DFT-LDA predicts that iron indium selenide in I-42m (remark: doubtful: it includes the strain energy of another functional's geometry) has an energy of formation of -0.3 eV per atom.
optB88-vdW gives a substitutional nitrogen impurity at the sulfur site in HfTiS2Se2 in C2/m (site fraction 1/12) a calculated gap between filled and empty levels of 0.000 eV.
HSE gives Nb13PtB14 in C2 a density of states within about 0.4 eV of the Fermi level of 0.246 states/eV per atom.
LC-ωPBE gives neutral antisite aluminum on the magnesium sublattice in MgFeAlO4 in Imma (periodic cell with 28 atoms) (remark: doubtful: the run may have ended in a false, metastable or unconverged electronic or spin state) a calculated widest gap near the Fermi level of 3.822 eV, a calculated gap between filled and empty levels of 0.000 eV and a net spin moment of the cell of 0.000 μB.